DFT results

Crystal	Symmetry	Theory	Electronic dielectric constant
Ba5Zr5Ge2S19	P21	r2SCAN meta-GGA	7.81
monoclinic NbOI2Cl	C2	r2SCAN meta-GGA	5.73